Li₂HgO₂ (space group I4/mmm) by DFT-r2SCAN => elastic shear modulus 22 GPa, Young's modulus 59 GPa